With revPBE, we obtain for Zn replacing Li in lithium barium fluoride (LiBaF3) (Pm-3m) (1 in every 8 substituted) (remark: doubtful: it includes the strain energy of another functional's geometry) an energy of substitution of 5.84 eV.